Calculated properties

| formula | space group | case | method | remark | result |
|---|---|---|---|---|---|
| Ba2Pt5Au5 | Pmmm | - | PET-OMat-S (machine-learned potential) | - | shear modulus (VRH average) 41.30 GPa; Hill-averaged Young's modulus 110.1 GPa; polycrystalline Poisson's ratio ν (Hill average) 0.333 |
| Cs$_2$SrSe$_2$O$_8$ | R$\bar{3}$m | - | MACE-MPA-0 (machine-learned potential) | - | elastic modulus C$_{11}$ 25.36 GPa; elastic modulus C$_{12}$ 42.43 GPa; elastic modulus C$_{13}$ 12.55 GPa; elastic modulus C$_{33}$ 27.36 GPa; elastic modulus C$_{44}$ 8.13 GPa; maximum zone-centre vibrational frequency of the computational cell 839.0 cm-1 |
| Pd$_5$Ge | C2/m | Ag replacing Pd (next to 2 Ge and 9 Pd), 1 of 30 replaced | r2SCAN | - | lattice parameter along the a axis 5.531 Å; unit-cell parameter b 7.738 Å; unit cell dimension c 8.501 Å; ⟨d$_{NN}$⟩ (dopant site, 11-fold coordination) 2.812 Å; ΔV/V (per-atom volumes) 0.544 % |
| ZrPdIn$_2$ | - | (001) slab, around 10 Å in thickness, indices relative to the ordered structure's axes, outermost In exchanged for Ga | r2SCAN | - | near-Fermi-level density of states (DOS, window half-width ≈ 0.2 eV) 0.596 states/eV per atom |
| GeC$_2$Sn$_3$Si$_2$ | P1 | - | PBEsol | - | theoretical band gap E$_g$ 0.34 eV |
| BaPd$_2$Al$_3$ | P6/mmm | Ag replacing Pd, 1 of 12 replaced | vdW-DF-C09 | - | near-Fermi-level density of states (DOS, window half-width ≈ 0.4 eV) 0.589 states/eV per atom |
| MnIr$_2$Al$_3$ | P4/mmm | Pb replacing Al (8-fold site), 1 of 12 replaced | r2SCAN | - | lattice parameter along the a axis 2.921 Å; unit cell dimension c 9.900 Å; ⟨d$_{NN}$⟩ (dopant site, 8-fold coordination) 2.718 Å; ΔV/V (per-atom volumes) 4.037 % |
| PtSbAs | P2$_1$/c | - | SevenNet-l3i5 (machine-learned potential) | - | incompressibility 108 GPa |
| Y8CGe3Te4 | R-3m | As substituting for Ge, 1 in 6 | SCAN+rVV10 | doubtful: it includes the strain energy of another functional's geometry | ΔE$_{sub}$ -1.84 eV |
| Mo$_3$VSeTe$_7$ | P3m1 | Sb replacing Te (site 6 of 7), 1 of 21 replaced | PBEsol+DMFT | - | largest local d moment surviving at long times in the paramagnet 0.974 Bohr magnetons; largest instantaneous d-electron local moment 2.102 Bohr magnetons |
| RuRh$_2$Co | R$\bar{3}$m | - | PBEsol | - | E$_{form}$ 0.08 eV atom⁻¹ |
| ilmenite-type ZnGeO$_3$ | - | Fe replacing Zn, 1 of 8 replaced | PBEsol+DMFT | - | largest local d moment surviving at long times in the paramagnet 3.858 Bohr magnetons; largest instantaneous d-electron local moment 3.877 Bohr magnetons |
| VSiO$_3$ | C2/c | - | PBEsol | not the ground state | theoretical band gap E$_g$ 0.00 eV |
| Al$_2$BAs$_3$ | I$\bar{4}$m2 | neutral Al vacancy defect, 30-atom supercell, referenced to the pure elements | r2SCAN | - | defect formation enthalpy ΔH$_f$ 3.18 eV |
| ZrNbMn$_2$ | P4/mmm | - | PBEsol | - | near-Fermi-level density of states (DOS, window half-width ≈ 0.2 eV) 0.803 states/eV per atom; mean carrier speed at the Fermi energy 3.790 10⁵ m/s; spin polarisation in the vicinity of the Fermi level -22.05 %; maximum site-projected spin moment 0.316 Bohr magnetons |
| Mo$_4$AlS$_8$ | I$\bar{4}$m2 | (001)-oriented surface, 14.5 Å thick film | r2SCAN | - | net spin moment 0.07 μ_B/atom |
| La$_2$Pt$_2$Mg | P4/mbm | - | PET-OMAD-S (machine-learned potential) | - | E$_{form}$ -0.99 eV atom⁻¹ |
| CrCu$_8$ | I4/mmm | (001)-oriented surface, 3.6 Å thick film | PBEsol | - | near-Fermi-level density of states (DOS, window half-width ≈ 0.2 eV) 0.396 states/eV per atom; maximum site-projected spin moment 3.619 Bohr magnetons |
| Li$_2$PbI$_4$ | P$\bar{1}$ | - | HSE06 | - | theoretical band gap E$_g$ 3.05 eV |
| Ga$_5$AlAs$_6$ | P31m | neutral Ga vacancy defect (site 1 of 2), 36-atom supercell, referenced to the pure elements | r2SCAN | - | defect formation enthalpy ΔH$_f$ 3.77 eV |
| Ba$_3$PbO$_4$ | Amm2 | - | vdW-DF-C09 | doubtful: it includes the strain energy of another functional's geometry | mixing energy relative to PbO and BaO in the Pbcm structure -39.51 meV atom⁻¹ |
| CsAlSe$_2$ | C2/c | (001)-oriented surface, 22.2 Å thick film | MVS | - | ionization potential (IP) 5.55 eV |
| double perovskite Sr$_2$CuOsO$_6$ | - | - | HSE06 | - | net spin moment 0.30 μ_B/atom |
| MnAu$_6$Ag$_2$ | C2/m | (100)-oriented surface, 8.6 Å thick film | PBEsol | - | net spin moment 0.49 μ_B/atom |